First-principles data

HfNb7N8 (Pmmm) by vdW-DF-C09 -> ΔH_f -1.56 eV atom⁻¹